Simulation summary

reconstructed, F-bearing fluorinated wurtzite ZnO(10-10) after substitution of F for O (2.2 O sites per nm², 2 F per site), reaction O(surface) + 2 HF(g) → 2 F(surface) + H2O(g), surface unit cell of 1.34 nm² by RPBE//r2SCAN+rVV10 (remark: not checked against measurements; a rebuilt layer, which a real surface needn't reach) -> average reaction energy from zero to this coverage -0.08 eV
clean Ru(10-10) surface after uptake of 17.4 Cl atoms/nm², reaction Cl(g) → Cl(surface), surface unit cell of 0.92 nm² by RPBE//r2SCAN+rVV10 (remark: r2SCAN+rVV10 missed its lab check; a rebuilt layer, which a real surface needn't reach; its electronic state is in doubt; r2SCAN+rVV10's magnetism here may be an artefact) -> average reaction energy from zero to this coverage -2.28 eV
I adsorbed on clean Ge(100)-p(2×2) with tilted dimers, 12.5 atoms/nm², reaction 1/2 I2(g) → I(surface), surface unit cell of 1.28 nm² by rev-vdW-DF2//r2SCAN+rVV10 (remark: r2SCAN+rVV10 missed its lab check on metals; a lower structure may exist; a rebuilt layer, which a real surface needn't reach) -> average reaction energy from zero to this coverage -0.97 eV, ΔEr averaged over the coverage interval starting at 9.4 nm⁻² and ending at this coverage -0.74 eV
clean Au(100) surface after uptake of 3.0 Cl atoms/nm², reaction Cl(g) → Cl(surface), surface unit cell of 1.34 nm² by RPBE//r2SCAN+rVV10 (remark: r2SCAN+rVV10 missed its lab check) -> average reaction energy from zero to this coverage -2.14 eV
Si(100) 2×1 with both atoms of every dimer bearing one Br, and F in place of 3.4 Br per nm², reaction Br(surface) + 1/2 F2(g) → F(surface) + 1/2 Br2(g), surface unit cell of 1.18 nm² by RPBE//r2SCAN+rVV10 (remark: r2SCAN+rVV10 missed its lab check on metals) -> average reaction energy from zero to this coverage -2.56 eV
initially bare ZrN(100), after adsorbing 28.6 F per nm², reaction 1/2 F2(g) → F(surface), 0.84 nm² cell by RPBE//r2SCAN+rVV10 (remark: not checked against measurements; a rebuilt layer, which a real surface needn't reach; its electronic state is in doubt; the slab may be too thin) -> average reaction energy from zero to this coverage -3.85 eV, ΔEr averaged over the coverage interval starting at 19.1 nm⁻² and ending at this coverage -3.74 eV
F-substituted hexagonal La2O3(0001), initially bare, with 5.8 O per nm² each swapped for 2 F, reaction O(surface) + F2(g) → 2 F(surface) + 1/2 O2(g), surface unit cell of 1.20 nm² by rev-vdW-DF2//r2SCAN+rVV10 (remark: not checked against measurements; a rebuilt layer, which a real surface needn't reach; the slab may be too thin) -> average reaction energy from zero to this coverage -6.11 eV
initially bare rutile SnO2(110), after replacing 2.3 O per nm² by S, reaction O(surface) + H2S(g) → S(surface) + H2O(g), surface unit cell of 1.29 nm² by RPBE//r2SCAN+rVV10 (remark: not checked against measurements; sensitive to the slab's thickness) -> average reaction energy from zero to this coverage -0.47 eV, ΔEr averaged over the coverage interval starting at 1.6 nm⁻² and ending at this coverage -0.39 eV
initially bare Cu(100), after adsorbing 7.9 S per nm², reaction 1/2 S2(g) → S(surface), 1.01 nm² cell by rev-vdW-DF2//r2SCAN+rVV10 (remark: r2SCAN+rVV10 missed its lab check) -> average reaction energy from zero to this coverage -1.98 eV, ΔEr averaged over the coverage interval starting at 3.9 nm⁻² and ending at this coverage -1.43 eV
initially clean amorphous Al2O3 with 9.9 O atoms per nm² replaced by S, reaction O(surface) + 1/2 S2(g) → S(surface) + 1/2 O2(g), surface unit cell of 1.11 nm² by RPBE//r2SCAN+rVV10 (remark: not checked against measurements; a rebuilt layer, which a real surface needn't reach; one patch of a glass that a learned potential made; the slab may be too thin) -> average reaction energy from zero to this coverage 2.17 eV
rearranged, initially bare monoclinic ZrO2(001) surface at an adsorbed HCl coverage of 0.9 nm⁻², reaction HCl(g) → HCl(surface, split or whole), surface unit cell of 1.07 nm² by RPBE//r2SCAN+rVV10 (remark: not checked against measurements) -> average reaction energy from zero to this coverage -1.87 eV
H-covered GaAs(110) at a coverage of 11.8 H atoms/nm², starting from the clean surface, reaction H(g) → H(surface), surface unit cell of 1.35 nm² by r2SCAN+rVV10 (remark: this method missed its lab check on metals; a rebuilt layer, which a real surface needn't reach) -> average reaction energy from zero to this coverage -2.37 eV